Computed values

Task: estimate the MS-PBEl result for HfTe in #187.
Answer: calculated band gap 0.00 eV

Q: What does r2SCAN meta-GGA give for Co4HfNbSi4 in Cmmm (+0.8% uniaxial strain along [100])?
A: The longest distance from Si to its first shell of neighbours is 2.326 Å and the mean transverse strain is -0.174 %.

Q: What does evGW@r2SCAN give for AgGa2AsSe2 in I-4m2?
A: The calculated smallest direct gap is 0.947 eV.

Q: What does vdW-DF-C09 give for Sr2Au2PAs in P-6m2 (remark: without LO-TO splitting)?
A: The top optical phonon is 209 cm⁻¹.

Task: estimate the HISS+SOC result for ordered LaSe1.5S0.5 in #44.
Answer: calculated band gap 2.21 eV

Task: estimate the DFT (PBEsol) result for W6IrNi in #200 (with the lattice vectors of Nb6IrNi).
Answer: density of states within about 0.2 eV of the Fermi level 1.284 states/eV per atom

Q: What does r2SCAN meta-GGA give for Au2Sn3In in #187?
A: The density of states within about 0.2 eV of the Fermi level is 0.480 states/eV per atom, the Drude plasma energy (mean over directions) is 7.887 eV, the Drude plasma energy (in the basal plane) is 7.524 eV, the Drude plasma energy (along c) is 8.568 eV, the resistivity times mean free path, ρλ (mean over directions) is 8.743 10⁻¹⁶ Ω m² and the resistivity times mean free path, ρλ (in the basal plane) is 9.739 10⁻¹⁶ Ω m².

Q: What does optB86b-vdW give for ordered AlTe0.5Se0.5At in #2 (remark: doubtful)?
A: The hole mass (harmonic mean over directions) is 0.553 m_e.

Q: What does HSE06 hybrid DFT give for Fe5Ga in Cmmm (+0.8% biaxial strain in the (001) plane)?
A: The density of states within about 0.2 eV of the Fermi level is 0.282 states/eV per atom, the spin polarisation near the Fermi level is -25.64 %, the largest spin moment on one atom is 3.081 μB, the energy relative to the unstrained cell is 0.826 meV/atom and the mean in-plane stress, positive in tension is 1.282 GPa.

Task: estimate the r2SCAN+D3(BJ) result for H2InBr5 in #1.
Answer: hole mass (harmonic mean over directions) 1.384 m_e

Task: estimate the MACE-MPA-0 (machine-learned potential) result for IrRh5Si4 in #12.
Answer: bulk modulus 215 GPa

Q: What does r2SCAN meta-GGA give for iron diboride in #62?
A: The lowest optical phonon at the zone centre (negative if imaginary) is 246.9 cm⁻¹, the mean lattice thermal conductivity at 300 K is 52.32 W/(m K) and the mean lattice thermal conductivity at 300 K with a single isotope of each element is 54.87 W/(m K).